At the GW (G0W0@PBE) level, ordered GaSe$_{0.5}$S$_{0.5}$ (R3m) shows a calculated lowest direct bandgap of 2.121 eV.